First-principles data

| Formula | Symmetry | Case | Functional | Result |
|---|---|---|---|---|
| Mo2Si3Ge | Amm2 | (010) surface, 4.6 Å film | DFT-PBEsol | electronic density of states near the Fermi level (within about 0.2 eV) 0.688 states/eV per atom |
| Nb3Ag2(110) surface | I4/mmm | 9.5 Å film | DFT-r2SCAN | mean distance to the closest neighbouring atom 2.735 angstrom; distance between the top and bottom atomic planes of the slab 7.252 angstrom; minimum atomic pair distance r_min 2.665 angstrom |